Calculated properties

AMSET (r2SCAN's bands fitted to HSE06's, with spin-orbit coupling) run on Cu2ZnSiS4 [Pmn21], temperature: 300, bands: hse06, carriers: holes, doping: 19 finished: AMSET hole drift mobility at room temperature = 36 cm2/V·s, second-best-axis μ_p at room temperature computed with AMSET = 20 cm2/V·s, relative contribution of polar optical phonons to hole scattering in the pure crystal at room temperature = 97 %, polar optical phonon scattering rate of holes in the pure crystal at room temperature = 46.5 per ps, μ_h (p = 10¹⁹ cm⁻³, 300 K, AMSET) = 25 cm2/V·s, σ (p = 10¹⁹ cm⁻³, 300 K, AMSET) = 40 S/cm
AMSET (r2SCAN's bands fitted to HSE06's, with spin-orbit coupling) run on Zn5TeSe4 [I-4m2], temperature: 300, bands: hse06, carriers: holes, doping: 19 finished: AMSET hole drift mobility at room temperature = 59 cm2/V·s, second-best-axis μ_p at room temperature computed with AMSET = 82 cm2/V·s, relative contribution of polar optical phonons to hole scattering in the pure crystal at room temperature = 95 %, polar optical phonon scattering rate of holes in the pure crystal at room temperature = 51.7 per ps, μ_h (p = 10¹⁹ cm⁻³, 300 K, AMSET) = 53 cm2/V·s, σ (p = 10¹⁹ cm⁻³, 300 K, AMSET) = 84 S/cm
AMSET (r2SCAN's bands fitted to HSE06's, with spin-orbit coupling) run on CuZn2AlS4 [I-42m], temperature: 300, bands: hse06, carriers: holes, doping: 19 finished: AMSET hole drift mobility at room temperature = 21 cm2/V·s, second-best-axis μ_p at room temperature computed with AMSET = 17 cm2/V·s, relative contribution of polar optical phonons to hole scattering in the pure crystal at room temperature = 96 %, polar optical phonon scattering rate of holes in the pure crystal at room temperature = 65.4 per ps, μ_h (p = 10¹⁹ cm⁻³, 300 K, AMSET) = 15 cm2/V·s, σ (p = 10¹⁹ cm⁻³, 300 K, AMSET) = 25 S/cm